Compound; Symmetry; System; Functional; Remark; Substitution energy E_sub [eV]
Ti₃Pt; #223; Bi replacing Ti, 1 out of 24; AM05; doubtful: it includes the strain energy of another functional's geometry; 1.08